* YInSc2Al2N6 (space group C2), +1.6% uniaxial strain along [010]: PBE unit-cell parameter a 5.510 angstrom, unit cell dimension b 9.677 angstrom, lattice parameter c 5.506 angstrom, density 5.213 g/cc, average nearest-neighbor distance 2.148 angstrom, shortest In nearest-neighbour distance 2.237 angstrom
* Sr2ZrNbO6 (space group No. 123), pressure: 4 GPa: r2SCAN unit-cell parameter a 4.064 angstrom, lattice parameter c 8.142 angstrom, density 5.625 g/cc, average nearest-neighbor distance 2.187 angstrom, shortest O nearest-neighbour distance 1.995 angstrom, largest O–ligand distance in the first coordination shell 2.076 angstrom
* AuCuZn2Si2 (space group No. 22): PBEsol unit-cell parameter a 5.101 angstrom, unit cell dimension b 7.873 angstrom, lattice parameter c 8.972 angstrom, density 8.248 g/cc, average nearest-neighbor distance 2.486 angstrom
* Hf3Ru3BiAs2 (space group No. 143), (0001) biaxial strain, ε = +4.5%: PBEsol unit-cell parameter a 7.019 angstrom, lattice parameter c 3.742 angstrom, density 12.46 g/cc, average nearest-neighbor distance 2.633 angstrom, shortest As nearest-neighbour distance 2.529 angstrom, largest As–ligand distance in the first coordination shell 2.784 angstrom
* cubic perovskite PbSnO3, Pm-3m starting model: PBEsol unit-cell parameter a 4.075 angstrom, density 9.174 g/cc, average nearest-neighbor distance 2.206 angstrom, minimum nearest-neighbour distance for Pb 2.882 angstrom; vs observed: PbSnO3 (phase not stated): density = 8.1 g/cm³
* wurtzite MgO, (11-20) biaxial strain, ε = +1.5%: PBEsol unit-cell parameter a 3.326 angstrom, lattice parameter c 5.091 angstrom, density 2.786 g/cc, average nearest-neighbor distance 1.981 angstrom, shortest Mg nearest-neighbour distance 1.981 angstrom, largest Mg–ligand distance in the first coordination shell 1.999 angstrom; vs observed: unstrained MgO (Fm-3m): density = 3.58 g/cm³ (Irtran 5)
* Y2ScGaN4 (space group No. 166), -4.5% strain applied along the [1-100] axis: r2SCAN unit-cell parameter a 3.222 angstrom, lattice parameter c 31.99 angstrom, density 5.840 g/cc, average nearest-neighbor distance 2.162 angstrom, shortest Y nearest-neighbour distance 2.299 angstrom, largest Y–ligand distance in the first coordination shell 2.406 angstrom
* CdSn2Zn3O6 (space group No. 25), pressure: 6 GPa: PBE+D3(BJ) unit-cell parameter a 3.202 angstrom, unit cell dimension b 14.23 angstrom, lattice parameter c 3.262 angstrom, density 7.173 g/cc, average nearest-neighbor distance 2.070 angstrom
* Se (space group Pmma), +1.5% biaxial strain in the (001) plane: r2SCAN+D3(BJ) unit-cell parameter a 8.407 angstrom, unit cell dimension b 2.741 angstrom, lattice parameter c 4.169 angstrom, density 5.460 g/cc, average nearest-neighbor distance 2.621 angstrom, shortest Se nearest-neighbour distance 2.621 angstrom; vs observed: unstrained Se (hexagonal, P3121): density = 4.8 g/cm³ (300 K)
* Ga2AlP3 (space group No. 9), +1.5% strain applied along the [001] axis: PBEsol unit-cell parameter a 6.681 angstrom, unit cell dimension b 11.51 angstrom, lattice parameter c 6.773 angstrom, density 3.523 g/cc, average nearest-neighbor distance 2.360 angstrom, shortest P nearest-neighbour distance 2.358 angstrom
* MoSe2, sheet: PBE unit-cell parameter a 3.318 angstrom, average nearest-neighbor distance 2.541 angstrom, geometric thickness (center to center of the outermost atoms) 3.339 angstrom, shortest Se nearest-neighbour distance 2.541 angstrom, largest Se–ligand distance in the first coordination shell 2.541 angstrom
* α-Zn3P2 (space group No. 137): PBE unit-cell parameter a 8.126 angstrom, lattice parameter c 11.44 angstrom, density 4.538 g/cc, average nearest-neighbor distance 2.368 angstrom, shortest Zn nearest-neighbour distance 2.339 angstrom, largest Zn–ligand distance in the first coordination shell 2.625 angstrom; vs observed: a = 8.1, c = 11.45 Å (tetragonal), density = 4.54 g/cm³ (tetragonal, calculated from unit cell)